Calculated properties

Q: What does PBE0 give for Ti2HfSnS8 [C222] (remark: doubtful: it includes the strain energy of another functional's geometry)?
A: The energy relative to the composition-weighted average of TiSnS$_4$ and TiHfS$_4$ in their I$\bar{4}$m2 forms is 2.731 meV/atom.